DFT results

| crystal | method | remark | electronic energy of reaction [eV] | ΔG at 200 °C with each gas at 1 bar [eV] | ΔG at 300 °C with each gas at 1 bar [eV] | ΔG at 400 °C with each gas at 1 bar [eV] |
|---|---|---|---|---|---|---|
| overall reaction MoCl5(g) + (39/4) SiH2I2(g) = MoSi2(s) + (5/4) SiCl4(g) + (13/2) SiHI3(g) + (13/2) H2(g) | RPBE//rev-vdW-DF2 | this method missed its lab check, putting depositions too far uphill | -4.13 | -5.41 | -5.63 | -5.87 |